{"compound": "Mg₂Cd₃In₃", "space_group": "#1", "method": "r²SCAN", "DOS near EF (about ±0.4 eV) [states/eV per atom]": 0.341}
{"compound": "RuB2", "space_group": "Pmmn", "method": "r²SCAN", "DOS near EF (about ±0.2 eV) [states/eV per atom]": 0.192}
{"compound": "LiRh", "space_group": "#187", "system": "(112̄0) surface plane, 5.3 Å thick film", "method": "PBEsol", "mean NN distance [angstrom]": 2.526, "film thickness (nucleus to nucleus) [angstrom]": 4.796, "shortest interatomic distance [angstrom]": 2.422}
{"compound": "Al₄BAs₄Sb", "space_group": "#1", "system": "Be-for-Al substitution (site 1 of 4), sublattice concentration 1/12", "method": "PBEsol", "length of lattice vector a [angstrom]": 3.818, "cell parameter along the b axis [angstrom]": 5.674, "cell parameter along the c axis [angstrom]": 10.48, "⟨dNN⟩ (dopant site, 4-fold coordination) [angstrom]": 2.370, "relative change in volume per atom [%]": -2.368}